Computed values

Calculations on BaCuBSe3 [Pmn21, #31] with r²SCAN yield a volume of 28 Å3/atom.